DFT results

| formula | symmetry | system | method | remark | result |
|---|---|---|---|---|---|
| beta-nickelous hydroxide(0001) slab | - | H termination above O | r²SCAN+U+rVV10 | - | local magnetic moment of the topmost Ni atoms 1.72 Bohr magnetons |
| InP (indium monophosphide) | - | P_In–Zn_In center | hybrid DFT (HSE06) | - | binding energy of the complex ((P_In–Zn_In)⁺ formed from P_In²⁺ + Zn_In⁻, energy cost of separating the pair) 0.57 eV; binding energy of the complex ((P_In–Zn_In)⁰ formed from P_In⁺ + Zn_In⁻, energy cost of separating the pair) 0.34 eV; binding energy of the complex ((P_In–Zn_In)⁻ formed from P_In⁰ + Zn_In⁻, energy cost of separating the pair) 0.08 eV |
| ErCuSn | P63/mmc | (20-21) surface, ending in Sn over Cu | DFT (r2SCAN) | - | work function 4.42 eV |
| M-type holmium orthotantalate | - | point defect Va_O, site 8f at 0.24 0.47 0.21 | r²SCAN with HSE06 band edges | 4f levels left out | (2-/-) charge transition level above the VBM 5.61 eV; (2-/-) charge transition level below the CBM 0.11 eV |